First-principles data

compound; case; theory; remark; band composition (share of the assigned motion) [%]
α-cristobalite SiO2(101) with 4.9 single silanols per nm²; "band of the wag of NH2 bonded to N (mixed with the antisymmetric Mo-Cl stretch of Cl bonded to Mo; skeletal bend at Mo bonded to three Cl, N and O; one mode per cell) at the reacting site after the step O-MoCl4* + N2H4 → O-MoCl3(NHNH2)* + HCl (earlier: MoCl5 binds at O-H and loses Cl as HCl), 1.6 nm² cell"; r2SCAN+rVV10; the product may have lower forms; 50